| crystal | symmetry | case | method | remark | result |
|---|---|---|---|---|---|
| gas-phase protolysis MoH2Cp2 + CH3OH → MoH(CH3O)Cp2 + H2 | - | - | ωB97X-D3(BJ) | - | Δ_rS(298 K, 1 bar) -49.2 J/(mol K); ZPE contribution to the enthalpy of reaction -18.0 kJ/mol |
| bromellite (BeO) | - | Li incorporated on the Be sublattice (Li_Be), in its lowest form at each charge | HSE06 hybrid DFT | not checked against measurements | defect level E(+1/0) − E_v, hydrostatic strain with ΔV/V₀ = -1.5% 0.088 eV; defect level E(+1/0) − E_v, hydrostatic strain with ΔV/V₀ = +1.5% 0.128 eV; Fermi level above E_V at which the stable charge state changes between +1 and 0, with -2% biaxial strain in the (001) plane 0.132 eV; Fermi level above E_V at which the stable charge state changes between +1 and 0, with +2% biaxial strain in the (001) plane 0.029 eV; CTL (+1/0) from the valence band edge at -1% strain, [100] uniaxial loading, most favourable orientation 0.137 eV; CTL (+1/0) from the valence band edge at +1% strain, [100] uniaxial loading, most favourable orientation 0.112 eV |
| silanol-terminated SiO2(101) in the α-cristobalite structure, α_OH = 4.9 OH/nm² (single silanols only) | - | reaction O-Hf(NEtMe)3* + Me2NNH2 → O-Hf(NEtMe)2(NHNMe2)* + HNEtMe (co-reactant's ligand exchange; following O-H* + Hf(NEtMe)4 → O-Hf(NEtMe)3* + HNEtMe; the grafted Hf is bonded to one O and one OH of the surface), 1.63 nm² cell | ωB97M-V//r2SCAN+rVV10 | not checked against measurements | ΔE_ads before reaction (negative if bound) -1.01 eV; reaction energy from separated reactants to separated products -0.20 eV; reaction energy ΔE, separated reactants → separated products, at the most favorable site found -0.42 eV; reaction energy to the adsorbed product state, referenced to the separated reactants, before desorption -0.48 eV; energy required to desorb the gaseous product 0.28 eV |
| reaction SiN(CH3)2* + H* → HN(CH3)2* + Si* on Si-terminated tetragonal WSi2(112) | - | - | RPBE//rev-vdW-DF2 | the saddle is only one stage's, and another may be higher; DFT didn't follow the whole path | barrier height from the separately adsorbed reactants 1.10 eV |
| hexagonal molybdenum phosphide MoP | P-6m2 | freestanding 0.48-nm-diameter nanowire oriented along the [2-1-10] direction, 4 atoms per repeat, as Mo2P2 | RPBE on rescaled r2SCAN geometries | this method missed its lab check on elements' work functions | work function 4.32 eV |
| bare TiN(100) surface versus an amorphous Al2O3 surface with 7.2 OH per nm² | - | initial uptake of dicarbonyl(methylcyclopentadienyl)(nitrosyl)molybdenum after the inhibitor (dimethylamino)trimethylsilane (100 Pa; a layer with a one-molecule gap in each cell wherever it stays), precursor at 10 Pa | transition-state theory on optB88-vdW//r2SCAN+rVV10 (no better than guessing on published processes) | r2SCAN+rVV10 missed its lab check on sticking probabilities; first steps on ideal surfaces, not a film's selectivity; one patch of a glass that a learned potential made; the slab has a lower form; this approach missed its lab check on selectivity | log₁₀(r(TiN(100))/r(Al2O3)), T = 150 °C 4.1 |
| β-Si3N4(0001) with 6.0 NH2/nm² and 6.0 NH/nm² | - | band of the twist of NH2 bonded to two Si (mixed with the Mo-N stretch of N bonded to Mo and Si; Si-N stretch of N bonded to Mo and Si; the lower in wavenumber of 2 such; one mode per cell) at the reacting site after the step N-H* + MoF6 → N-MoF5* + HF, 1.5 nm² cell | DFT (PBEsol) | not checked against measurements; the product may have lower forms; rough, from few k-points | per-cell infrared absorption intensity summed over x and y in the surface plane 50 km/mol |
| surface reaction cyclo[CH(SiH3)CHCHCHCH](ads) → Cp(ads) + SiH3(ads) on Si-terminated MnP-type RhSi(011) (b < a < c setting) | - | - | optB88-vdW//rev-vdW-DF2 | the same calculation in rev-vdW-DF2 missed its lab check; a pose with a barely broken bond is lower; it probably has a faster way to split; only an estimate, as no saddle converged | activation energy from the adsorbed reactant 0.38 eV |
| aqueous reaction of HF with BF2-OSi(OH)3 (a model cluster for borosilicate glass) that breaks the B–O bond | - | 3 further explicit waters, etchant at 1 mol/L, associative path | ωB97M-V/SMD//B3LYP-D4 | this method missed its lab check; rough, as its top isn't a saddle | Δ‡G at 25 °C (greatest increase from the reactants or any preceding local minimum) 83.4 kJ/mol; base-10 logarithm of the per-bond Eyring rate in s⁻¹ at 25 °C and an etchant concentration of 1 mol L⁻¹ -1.8; log k_2 (Eyring, per bond, k_2 in M⁻¹ s⁻¹, 25 °C, infinite dilution) 6.2 |
| amorphous In-Ga-Zn-O (In:Ga:Zn = 1:1:2) | - | Zn atom (bonded to 4 O; 3.80 Å from the defect) at an O vacancy (charge 0; the missing O was bonded to 1 In and 3 Zn; nearest metals In at 1.6 Å, Zn at 1.8 Å, Zn at 2.3 Å, Zn at 2.4 Å and Ga at 3.6 Å) | LAK on r2SCAN geometries | such values missed their lab check; a learned potential made the glass | C_Q (e²qQ/h) of ⁶⁷Zn 27.5 MHz |
| wurtzite GaN | - | Si–H defect pair (Si_Ga–H_i), charge 0, Cs symmetry, local vibrational mode: the 7th highest of 11, in a phonon gap | r2SCAN meta-GGA | its lab check passed, but had no case like this | harm. freq. 508 cm-1; harmonic wavenumber for ²⁸Si → ³⁰Si isotopic substitution at the Si atom of the defect 506 cm-1 |
| one Fe atom on free-standing monolayer 1H-WSe2 with a vacancy of one W and three of its Se neighbours (cut from the upper face) | - | - | RPBE on r2SCAN+rVV10 geometries | not checked against measurements; the top is a crossing of two electronic states; assumes that the spin changes freely; leaving the opening costs more | permeation barrier through the sheet from the upper side, relative to the adsorption site where the atom lands 0.15 eV; bottom-to-top penetration barrier (E_b) from the as-landed adsorbed state 0.13 eV |
| Σ57(774)[1-10] STGB in bcc Ta | - | - | DFT (PBEsol) | not checked against measurements | W_sep 4.37 J m-2 |
| 3C-SiC (F-43m) with As on 3.12% of the Si sites (1.5×10²¹ cm⁻³) | - | periodic array of neutral dopants, at the undoped r2SCAN lattice, no spin-orbit coupling | r2SCAN meta-GGA | the same calculation in HSE06 missed its lab check | calculated ΔE_g (undoped host, same electron density, jellium background) -0.013 eV; m*_opt (undoped host + jellium, same electron concentration) 0.371 m0; unscreened free-carrier plasma energy of the undoped crystal with as many electrons and a uniform neutralising background 2.37 eV |
| intermediate in the aqueous oxidation of the Ge-Si bond of Ge(SiH3)(OH)2-SiH3 (a cluster model of SiGe) by HO2⁻ | - | 4 further explicit waters, etchant at 1 mol/L, multistep oxidation; at this point: with the bond whole | B3LYP-D4/C-PCM | - | internuclear distance of the scissile Ge–Si bond to the leaving group 2.425 Å |
| Mg/Zr co-doped rocksalt AlN with 25% Mg and 25% Zr on the cation sites | - | stress-free, one quasi-random Al24Mg12Zr12N48 cell | HSE06 on r2SCAN+rVV10 geometries | not checked against measurements | valence band edge relative to the wurtzite VBM, with levels aligned at the anions -0.07 eV; ΔE_c relative to wurtzite (anion-aligned) -0.56 eV |
| hexagonal Ru | P63/mmc | foreign Si atom on the (0001) crystal face, unreconstructed, with the A step (close-packed, with a square microfacet), on the vicinal (01-19) surface with terraces 10.5 Å wide on average, between A and B steps in turn, one Si per 8.1 Å of step | DFT (PBEsol) | not checked against measurements | step binding energy (most stable step site vs. most stable terrace site, positive if the step is favored) 0.40 eV; step energy change Δβ per unit length (Si moved from terrace to step) -50 meV/Å; log10 enrichment factor of the preferred step site over the preferred terrace site from dilute-limit Boltzmann statistics at 25 °C 6.8; log10 enrichment factor of the preferred step site over the preferred terrace site from dilute-limit Boltzmann statistics at 200 °C 4.3; log10 enrichment factor of the preferred step site over the preferred terrace site from dilute-limit Boltzmann statistics at 400 °C 3.0 |
| hexagonal tantalum nitride TaN | P-6m2 | freestanding 0.43 nm (0001) film, 3 atomic layers, both faces Ta-terminated | PBEsol on rescaled r2SCAN geometries | this method missed its lab check on elements' work functions | work function 5.01 eV |
| 4H-SiC | P63mc | H migration by the interstitial mechanism, path: the lowest for long-range travel within one plane, charge -1 | DFT (PBEsol) | not checked against measurements | migration energy 2.29 eV |
| gas-phase dissociative ionization e⁻ + Ta(NtBu)(NH2)2 → Ta(NH2)2 + NtBu⁺ (rearranged) + 2 e⁻ | - | - | PBE0-D3(BJ)//ωB97X-D3(BJ) | not checked against measurements | 0 K thermochemical threshold energy 11.91 eV |
| Si cluster model Si(SiH3)3-H undergoing Si-H oxidation by aqueous ClO⁻ | - | 3 further explicit waters, etchant at 1 mol/L, multistep oxidation | ωB97M-V/C-PCM//B3LYP-D4 | this method missed its lab check | relative Gibbs energy of the pre-reactive complex (25 °C, separated reactants as zero) 34.1 kJ/mol; ΔG‡(TS1) vs. separated reactants (Si–O formation, 25 °C) 58.1 kJ/mol; free energy ΔG of the reaction intermediate referenced to infinitely separated reactants (adduct, 25 °C) 50.4 kJ/mol; Gibbs energy of the second transition state relative to the separated reactants (H-O forms, Si-H breaks and O-Cl breaks, 25 °C) 96.7 kJ/mol; ΔG of the product complex vs. separated reactants (25 °C) -361.4 kJ/mol |
| amorphous InGaZnO4 of low density (4.75 g/cm³) | - | O atom (bonded to 1 In, 1 Ga and 1 Zn; 2.89 Å from the defect) at interstitial H (charge +1; as a hydroxyl; nearest metals Zn at 2.4 Å, Ga at 2.5 Å, Ga at 2.6 Å, In at 2.8 Å and In at 3.0 Å) | r2SCAN meta-GGA | not checked against measurements; a learned potential made the glass; includes a lasting rearrangement of the glass; without the cell's charged background, about 0.2 eV higher per unit of positive charge; with the core hole its sign may differ | initial-state O 1s binding energy relative to the average for oxygen in the defect-free film 0.21 eV; defect-induced initial-state shift in the O 1s binding energy of the same atom 0.11 eV |
| hydrolytic cleavage of the silicon–oxygen bond of the SiO2 model compound Si(OH)3-OSi(OH)3 by H3O⁺ in aqueous acid | - | 4 further explicit waters, etchant at 1 mol/L, associative path | ωB97M-V/SMD//B3LYP-D4 | this method missed its lab check; probably too high, as the hydronium must stay beside the bond | relative electronic energy of TS4 (Si–O bond breaking, separated reactants set to zero) 6.7 kJ/mol; electronic energy of the exit-channel complex relative to the separated-reactant asymptote -38.7 kJ/mol |
| intermediate of the gas-phase silylation Ir(CH2CHCHCH2)Cp + SiH4 → Ir(CH2CHCHCH2)(SiH3) + CpH | - | singlet, whose only reacting bonds are the old Ir-C and the new Ir-Si | ωB97X-D3(BJ) | - | entropy with respect to the infinitely separated reactants (298 K, 1 bar) -127.3 J/(mol K); d(Ir–H) of the additional bond between the reactants 1.58 Å; Ir-H MBO (additional reactant–reactant bond) 0.80; Hirshfeld charge of the first reactant fragment 0.16 e |
| amorphous In-Ga-Zn-O (In:Ga:Zn = 2:1:3) | - | O atom (neighbours Zn at 1.95 Å (which has 3 O), Zn at 1.96 Å (4 O), In at 2.18 Å (4 O); 2.54 Å from the defect) at an O vacancy (charge +1; the missing O was bonded to 1 In and 2 Zn; nearest metals Zn at 1.5 Å, In at 2.0 Å, Zn at 2.6 Å, Zn at 3.3 Å and Zn at 3.4 Å) | HSE06 on r2SCAN geometries | not checked against measurements; a learned potential made the glass; it may ionize in a larger cell; this form is never the stable one in HSE06 | ¹⁷O isotropic hyperfine coupling constant -122 MHz; principal value of A(¹⁷O) with the smallest magnitude -100 MHz; principal value of A(¹⁷O) with the second-largest magnitude -101 MHz; largest-magnitude ¹⁷O A-tensor principal component -165 MHz |
| cubic Al | Fm-3m | pair of substitutional silicon (replacing aluminum) and interstitial hydrogen atoms, 108-site supercell, 3.29 Å apart, sharing 3 host neighbours, H beside 6 Al | RPBE on rescaled r2SCAN geometries | not checked against measurements; takes r2SCAN's k-mesh correction, which is too large for this functional | binding energy of the complex (positive if association is favoured) -0.131 eV |
| NiCl2 bulk phase | R-3m | etch reaction NiCl2(s) + CH3OH(g) → NiCl(OCH3)(g) + HCl(g) | HSE06-D3(BJ)//r2SCAN+rVV10 | only r2SCAN+rVV10 has a lab check's verdict | overall energy of reaction per atom etched 3.26 eV |
| Zn solute at the Σ13 (510)/[001] symmetrical tilt grain boundary of bcc Mo | - | most stable interstitial site, one solute atom per 0.76 nm² | r2SCAN meta-GGA | this method missed its lab check | energy change on moving the solute from a substitutional site in bulk Mo to the segregation site -0.31 eV |
| MFM capacitor at V = 0 (film: Pca21 ZrO2 (001), both electrodes: Pd (111)) | - | 8 cation planes thick, fcc Pd strained to fit the film, abrupt single-domain model, polarization counted from cubic fluorite | PBEsol on r2SCAN+rVV10 geometries | the same calculation in r2SCAN+rVV10 missed its lab check; the electrode is strained by up to 5.9%; includes any change in the interface's bonding | Δφ_Bn on switching P from pointing toward the electrode to pointing away from it -0.31 eV |
| β-Ga2O3 | C2/m | Mn on Ga's site, on the Ga site with 6 O neighbours at a mean 2.00 Å, net spin 4 μB at charge 0 and 5 μB at charge -1 | DD-r2SCAN | - | ΔQ in the one-dimensional configuration coordinate diagram (0/-1) 2.24 amu^½ Å; max. atomic displacement, 0/-1 0.21 Å |
| gaseous NH2OH | - | name: hydroxylamine | ωB97X-D3(BJ) | - | zero-point energy 1.112 eV; lowest normal-mode frequency (harmonic) 433 cm-1; largest harmonic wavenumber 3858 cm-1 |
| α-Al2O3 | R-3c | native Al interstitial (Al_i), charge 0, spin 1/2, about C3 symmetry, nucleus: Al with 3 O at 1.80 Å and 1 Al at 2.24 Å, part of the defect, 2.42 Å from the atom with the most spin | PBEsol on HSE06 geometries | the state is in doubt | ²⁷Al quadrupolar coupling constant -21.6 MHz; N↑ − N↓ in the atom's Voronoi cell 0.294 electrons |